| crystal | system | method | remark | result |
|---|---|---|---|---|
| aqueous cleavage of the Si-H bond of SiH(SiH3)2-H (a cluster model of silicon) by HF with acetic acid | 3 further explicit waters, etchant at 1 mol/L, its parts already together, associative path | r2SCAN-D4/SMD//B3LYP-D4 | this method missed its lab check | ΔG‡(25 °C, largest rise from reactants or any earlier minimum) 79.6 kJ/mol; log10 of the per-bond transition state theory rate in s⁻¹ at 25 °C with 1 M preformed etchant complex -1.2 |
| the aqueous cleavage of the Si-N bond of Si(OH)3-NHCH3 (a cluster model of SiCN) by F⁻ | 3 further explicit waters, etchant at 1 mol/L, an alternative to the lowest path found, associative path | LC-ωPBE-D3(BJ)/SMD//B3LYP-D4 | this method missed its lab check; ωB97M-V's Si-N barriers are far below those from measured etch rates | ΔG‡(25 °C, largest rise from reactants or any earlier minimum) 59.6 kJ/mol |
| aqueous Ge(GeH₃)₂F–H + F⁻ reaction (Ge–H scission, cluster model of germanium) | 3 further explicit waters, etchant at 1 mol/L, associative path | ωB97M-V/C-PCM//B3LYP-D4 | this method missed its lab check; ωB97M-V's barriers for Ge and SiGe are far above those from measured etch rates | ΔG‡(25 °C, largest rise from reactants or any earlier minimum) 156.5 kJ/mol; log10 of the per-bond transition state theory rate in s⁻¹ at 25 °C in 1 M etchant -14.6 |
| the aqueous cleavage of the Si-C bond of Si(OH)3-CH2OH (a cluster model of a low-k film, as made or after a plasma) by HF | 3 further explicit waters, etchant at 1 mol/L, associative path | DLPNO-CCSD(T)/CBS//B3LYP-D4 plus ωB97M-V/SMD solvation | this method missed its lab check | ΔG‡(25 °C, largest rise from reactants or any earlier minimum) 163.6 kJ/mol; log10 of the per-bond transition state theory rate in s⁻¹ at 25 °C in 1 M etchant -15.9 |